- gaseous ZnH(OEt), name: ethoxohydridozinc: ωB97M-V//ωB97X-D3(BJ) (remark: the ion is at best metastable) Zn 4s character of the excess-electron orbital in the relaxed anion 37 %, H 1s character of the excess-electron orbital in the relaxed anion 19 %, O 2p character of the excess-electron orbital in the relaxed anion 6 %, excess-electron orbital weight outside the occupied free-atom shells (relaxed anion) 36 %, r.m.s. radius of the attached electron's orbital in the geometry-optimised anion 2.2 Å
- gaseous Si(OCH3)3(CHCH2CH3): ωB97X-D3(BJ) magnitude of the dipole moment 0.99 D
- AlH(CH$_{3}$)$_{2}$Cl* → AlH(CH$_{3}$)$_{2}$* + Cl* on Al/Sc-terminated Al$_{3}$Sc(111): r2SCAN+rVV10//rev-vdW-DF2 (remark: the same calculation in rev-vdW-DF2 missed its lab check; no saddle, as the path falls straight to the products) barrier along the proposed path, relative to the adsorbed reactant 0.12 eV
- H on N's site in free-standing monolayer h-BN: rev-vdW-DF2 favoured charge state q for E$_{F}$ in the middle of the gap 0.00 e
- antipolar Pbca phase of ZrO$_{2}$ with 6.25% of the cations replaced by Al, another 6.25% by Ga and 3.12% of the O atoms removed for charge compensation, σ = 0, single SQS configuration, Zr$_{28}$Al$_{2}$Ga$_{2}$O$_{62}$: r2SCAN+rVV10 mean atomic charge of Al from Bader analysis 2.59 e, mean atomic charge of Zr from Bader analysis 2.68 e, mean atomic charge of Ga from Bader analysis 1.97 e, mean atomic charge of O from Bader analysis -1.36 e
- Cu$_{2}$O(100) model of the Cu native oxide, with 5.6 bridging OH sites per nm², MoO2Br2 adsorbed, lateral cell area: 1.43 nm²: transition-state theory on rev-vdW-DF2//r2SCAN+rVV10 (remark: not checked against measurements; an electron probably moves on adsorption; its electronic state is in doubt) Arrhenius parameter E$_{a}$ of molecular desorption at 250 °C 0.80 eV, lg(k$_{des}$/s⁻¹), molecular desorption, T = 150 °C 8.1, lg(k$_{des}$/s⁻¹), molecular desorption, T = 250 °C 10.0, lg(k$_{des}$/s⁻¹), molecular desorption, T = 350 °C 11.2, lg(k$_{des}$/s⁻¹), molecular desorption, T = 450 °C 12.1
- zinc blende AlP (F$\bar{4}$3m), Sb-for-Al substitution, uncharged: PBEsol (partly with r2SCAN force constants) + T-matrix and Boltzmann transport (remark: the same calculation in r2SCAN missed its lab check; from a small supercell, whose images affect the defect strongly; the force constants are rough) k$_{L}$ (300 K, defect conc. 1e17 cm⁻³) 81.8 W m-1 K-1, 300 K lattice thermal conductivity at a defect density of 1E18 cm-3 76.6 W m-1 K-1, k$_{L}$ (300 K, defect conc. 1e19 cm⁻³) 57.4 W m-1 K-1, κ$_{ph}$ (T = 300 K, N$_{def}$ = 1 × 10²⁰ cm⁻³) 26.5 W m-1 K-1, k$_{L}$ (300 K, defect conc. 1e21 cm⁻³) 7.33 W m-1 K-1
- the gas-phase reaction AlMe3(NH3) → AlMe3 + NH3: ωB97M-V//PBE0-D3(BJ) (remark: this method missed its lab check) bond dissociation energy at 298 K (as an enthalpy) 95.9 kJ/mol, Gibbs energy change on reaction at 298 K and 1 bar 52 kJ/mol, Gibbs energy change on reaction at 500 K and 1 bar 23 kJ/mol, Gibbs energy change on reaction at 700 K and 1 bar -4 kJ/mol
- Ru(0001)-(1×1)-H with H in all fcc hollows, C atom (in C4HF6; bonded to F and 2 C) of reacted hexafluorobutadiene (turned into C4HF6 (with H from the slab, on Ru)), θ = 0.99 nm⁻²: r2SCAN ΔSCF on r2SCAN+rVV10 geometries (remark: its lab check passed, but had no case like this; other products may be lower) C 1s core-level binding energy (CLBE, Fermi-level reference, aligned to one measured peak) 286.67 eV
- clean TiN(100), reaction [C5H7O2]* + MoOF4 → F* + [C5H7O2]MoOF3* at a full inhibitor layer of acetylacetone (enol) (bound by Hacac → C5H7O2* + ½ H2; 3.4 per nm²), lateral cell area: 1.78 nm²: rev-vdW-DF2//r2SCAN+rVV10 (remark: not checked against measurements) transition-state energy referenced to the reactants at infinite separation 0.29 eV, reaction energy from the separated reactants to the adsorbed products -0.56 eV
- gas-phase dissociative electron attachment e⁻ + HfCp2Me → HfCpMe⁻ + Cp: PBE0-D3(BJ)//ωB97X-D3(BJ) (remark: not checked against measurements) thermochemical threshold at 0 K 4.27 eV
- atomic Cl adsorbed on Rh(211) precovered with 5.6 CO per nm², 1.07 nm² cell: optB88-vdW//rev-vdW-DF2 (remark: the same calculation in rev-vdW-DF2 missed its lab check on clean surfaces) E$_{ad}$ (negative = bound) -3.34 eV, adsorption energy difference from the bare surface (positive if weaker) 0.49 eV
- gas-phase reaction PMe2(SiMe3) → PMe2 + SiMe3: PBE0-D3(BJ) bond dissociation energy at 298 K (as an enthalpy) 289.1 kJ/mol, entropy change of the reaction at 298 K and 1 bar 177 J/(mol K)
- adlayer of iPr-amd on Co(0001), 1.33 nm² cell, iPr-amd: N,N'-diisopropylacetamidinate: rev-vdW-DF2 (remark: not checked against measurements) adsorbate formation energy, averaged over all adsorbates at 0.8/nm², with respect to CH$_{4}$(g), NH$_{3}$(g) and H$_{2}$(g) 5.38 eV, adsorbate formation energy, averaged over all adsorbates at 1.5/nm², with respect to CH$_{4}$(g), NH$_{3}$(g) and H$_{2}$(g) 5.49 eV, adsorbate formation energy, averaged over all adsorbates at 2.3/nm², with respect to CH$_{4}$(g), NH$_{3}$(g) and H$_{2}$(g) 6.31 eV
- dysprosium-doped wurtzite AlN (25% of cation sites), σ = 0, single SQS configuration, Al$_{36}$Dy$_{12}$N$_{48}$: r2SCAN+rVV10 mean atomic charge of Al from Bader analysis 2.49 e, mean atomic charge of Dy from Bader analysis 1.88 e, mean atomic charge of N from Bader analysis -2.33 e
- monoclinic-phase (001) HfO$_{2}$ on top of a-SiO$_{2}$, O atom (bonded to 2 Hf at 2.05 to 2.09 Å and 1 La at 2.25 Å; bonded to the added La; 2.0 Å into the monoclinic HfO2 from the interface) at an O vacancy with 2 La in place of 2 Hf beside it (charge 0; 0.9 Å into the monoclinic HfO2 from the interface) in a stack: hybrid DFT (HSE06) (remark: one small model of the interface; includes a wider rearrangement of the stack) ground-state intrinsic atomic orbital charge q$_{IAO}$ of O -0.72 e
- the gas-phase reaction GeCl2(NHMe2) → GeCl2 + HNMe2: CCSD(T)//PBE0-D3(BJ) (remark: not checked against measurements) bond dissociation energy at 298 K (as an enthalpy) 113.7 kJ/mol
- isolated neutral Sc–Ba atom pair, lowest state identified, atoms colliding head-on, vs. initial relative kinetic energy: scalar-relativistic PBE0 (remark: not checked against measurements) distance of closest approach at 1 eV 2.297 Å, distance of closest approach at 3 eV 2.068 Å, distance of closest approach at 10 eV 1.772 Å, distance of closest approach at 30 eV 1.481 Å, distance of closest approach at 100 eV 1.152 Å, distance of closest approach at 300 eV 0.874 Å
- Nd:HfO$_{2}$ in the antipolar Pbca phase, 18.8 cation% Nd, with compensating V_O on 4.69% of O sites, σ = 0, single SQS configuration, Hf$_{26}$Nd$_{6}$O$_{61}$: r2SCAN+rVV10 (remark: the antipolar phase is strongly distorted) mean atomic charge of Nd from Bader analysis 2.19 e, mean atomic charge of Hf from Bader analysis 2.72 e, mean atomic charge of O from Bader analysis -1.38 e
- gaseous Ga(NH2)3, name: triamidogallium: CCSD(T)//ωB97X-D3(BJ) vertical ionization energy 9.30 eV
- TiSi$_{2}$ (Fddd), C54 phase, b < a < c, uniaxial tension along [101], all other stress components relaxed: DFT (r2SCAN) lowest phonon frequency at 15% tensile strain (small-supercell wavevectors, translational modes excluded, negative if imaginary) 3.55 THz
- an extra Cu atom in hydrogenated amorphous carbon (a-C:H) with 36% H, charge +1, Fermi level at mid-gap, mean over cells' lowest sites: DFT (r2SCAN) (remark: not checked against measurements; the glass is a bond-switching model; the glass settled further in some cells) E$_{sol}$ vs. bulk Cu 2.16 eV, E$_{sol}$ (ref. free Cu atom) -1.74 eV
- gas-phase ion-pair formation e⁻ + Hf(OMe)3 → Hf(OMe)2⁺ + OCH3⁻ + e⁻: ωB97M-V//ωB97X-D3(BJ) (remark: not checked against measurements) thermochemical threshold at 0 K 9.57 eV
- zinc blende ZnSe, Sn-for-Se substitution: DD-RSH-CAM PL FWHM (300 K, electron capture, initial charge +1) 0.41 eV